- NiSbTe in P2_13: r²SCAN+rVV10 average volume per atom 20.9 Å³ per atom
- AuCd4 in P-3m1: r2SCAN average volume per atom 20.7 Å³ per atom